Compound  Space group  Case  Method  Remark  Result
Al5FeRu4  No. 123  -  r2SCAN meta-GGA  -  DOS near EF (about ±0.4 eV) 0.590 states/eV per atom; spin polarisation in the vicinity of the Fermi level -13.51 %; highest spin magnetic moment among all atomic sites 2.421 μ_B
AlGaS3  No. 62  -  rev-vdW-DF2  -  calculated smallest direct gap 2.743 eV
Zn5ScMg4  No. 123  -  MACE-MPA-0 (machine-learned potential)  without LO-TO splitting  ω_max(Γ) 201 1/cm
Li4IrO4  I4/m  -  MACE-MPA-0 (machine-learned potential)  not the ground state; doubtful: it relaxed to a cell whose proportions differ from the given one's by over 8%  formation energy per atom -1.64 eV atom⁻¹
Sn6Pt2SrBa  No. 38  -  SCAN  -  DOS near EF (about ±0.4 eV) 0.351 states/eV per atom
Ga3Co2La3  No. 12  -  r2SCAN meta-GGA  -  formation energy per atom -0.47 eV atom⁻¹
Ag3Pt  No. 221  -  HSE06 hybrid DFT  doubtful: it includes the strain energy of another functional's geometry  formation energy per atom -0.02 eV atom⁻¹
BiNa2Rb4As  No. 12  -  r2SCAN meta-GGA  doubtful  hole effective mass mh* harmonically averaged over directions 0.820 m_e
Cu2GeS3  No. 44  substitutional Sn impurity at the S site (Sn_S) (next to 2 Cu and 2 Ge), site fraction 1/15  DFT (PBEsol)  doubtful: the average over energy may be far from the value at the Fermi level itself, and can even change the other way  DOS near EF (about ±0.4 eV) 0.185 states/eV per atom
Ti  P6/mmm  Zr substituting for Ti (14-fold site), 1 in 36  r2SCAN+D3(BJ)  -  DOS near EF (about ±0.4 eV) 1.013 states/eV per atom
Ag5F4Br  No. 87  -  WC  -  DOS near EF (about ±0.2 eV) 0.218 states/eV per atom
Hg2Cd4S3Te3  No. 8  -  HSE06 hybrid DFT  -  formation energy per atom -0.47 eV atom⁻¹
Co4Cu  I4/mmm  neutral Cu vacancy, 25-atom cell  HSEsol  doubtful: the cells may be in different spin or electronic states, so their differences needn't come from the stated change  DOS near EF (about ±0.4 eV) 0.313 states/eV per atom; spin polarisation in the vicinity of the Fermi level -36.80 %; total spin moment ms of the cell 38.4 μ_B; highest spin magnetic moment among all atomic sites 2.103 μ_B
Hf3ZrRh2  P4/mmm  -  PET-OMAD-S (machine-learned potential)  -  bulk modulus B0 135 GPa
MoTiC2  No. 160  substitutional Si impurity at the C site (Si_C) (site 2 of 2), with 7.14% silicon  r2SCAN meta-GGA  -  cell parameter a 3.053 Å; unit-cell edge length c 15.88 Å; average bond length at the dopant site (6 nearest neighbors) 2.318 Å; volume change per atom 4.056 %
(010) Ga2Pd3Mg3 surface  No. 63  9.9 Å thick  PET-OMAD-S (machine-learned potential)  -  surface energy per unit area 1.00 J/m²
Sn5Mg2  No. 127  -  HSE06 hybrid DFT  doubtful  DOS near EF (about ±0.4 eV) 0.399 states/eV per atom
WInO4  P21/c  (001) surface, 10.6 Å film  HSE12s+SOC  -  E_vac − E_VBM 6.47 eV
CaPtGa5  P4/mmm  Cd substituting for Ga (12-fold site), 1 in 20  r2SCAN meta-GGA  -  cell parameter a 4.385 Å; unit-cell edge length c 6.827 Å; average bond length at the dopant site (12 nearest neighbors) 3.054 Å; volume change per atom 0.981 %
CaPtPdIn  F-43m  (110) surface, 7.1 Å film  rev-vdW-DF2  -  E_vac − EF 3.64 eV
Hg2NiTeO6  R-3  neutral Hg vacancy, 40-atom cell  r2SCAN meta-GGA  not the ground state  total spin moment ms of the cell 9.991 μ_B; highest spin magnetic moment among all atomic sites 1.829 μ_B
Sn6Ge7Si3  No. 6  neutral Ge-on-Si antisite (Ge_Si) (site 2 of 3), supercell size: 32 atoms  r2SCAN+SOC  -  calculated E_gap (HOMO-LUMO) 0.000 eV
GeSbF5  P1  -  DFT-LDA  doubtful: it includes the strain energy of another functional's geometry  formation energy per atom -2.37 eV atom⁻¹
(100) Ga2MoNb2 surface  No. 127  13.5 Å thick  PBEsol+DMFT  -  maximum PM-phase persistent d-shell moment 0.152 μ_B; largest instantaneous d-electron local moment 1.794 μ_B; m*/m_band 1.111
KVCl6  F-43m  -  DFT (PBEsol)  doubtful  hole effective mass mh* harmonically averaged over directions 1.532 m_e
L12 Pt3Ti  -  substitutional Pd impurity at the Ti site (Pd_Ti), site fraction 1/8  MACE-MPA-0 (machine-learned potential)  -  substitutional energy 2.69 eV
AgLa2Si  No. 11  -  HSE06 hybrid DFT  doubtful: it includes the strain energy of another functional's geometry  formation energy per atom -0.51 eV atom⁻¹
AlAuCa  No. 129  -  DFT (PBEsol)  without LO-TO splitting  ω_max(Γ) 282 1/cm
Al8CoSc2  No. 123  substitutional Ti impurity at the Sc site (Ti_Sc), site fraction 1/8  N12  -  DOS near EF (about ±0.4 eV) 0.349 states/eV per atom
(100) CoHfSi surface  No. 129  7.4 Å thick  r2SCAN meta-GGA  -  surface energy per unit area 2.61 J/m²
W2N3  No. 8  neutral W interstitial (W_i), W-rich limit, 30-atom supercell  DFT (PBEsol)  -  defect formation energy 1.63 eV
zinc-blende ZnSe  -  substitutional Sn impurity at the Se site (Sn_Se), site fraction 1/16  SCAN+rVV10  -  total spin moment ms of the cell 2 μ_B; highest spin magnetic moment among all atomic sites 0.475 μ_B